When the (100) surface of PtNi6Zn2 (C2/m, no. 12) (thickness t = 7.6 Å) is calculated with PBEsol+DMFT, the largest lasting moment of a d shell in the paramagnet is 0.720 μB, the largest instantaneous moment of a d shell is 1.034 μB and the mass enhancement of the quasiparticles is 3.243. When a substitutional iridium impurity at the cobalt site (Ir(Co)) in V6RuCo (Pm-3, no. 200) (1 of 4 replaced) is calculated with MS-PBEl, the density of states within about 0.4 eV of the Fermi level is 0.820 states/eV per atom. When a neutral aluminum-on-lanthanum antisite defect (Al(La)) in La3RhAl3Ge2 (P31m, no. 157) (27-atom supercell) is calculated with DFT (PBEsol), the density of states within about 0.4 eV of the Fermi level is 0.445 states/eV per atom. We ran r2SCAN meta-GGA on Ti3Ni2Au3 (P-62m) and found that its lattice constant a is 6.778 Å and its lattice constant c is 3.053 Å.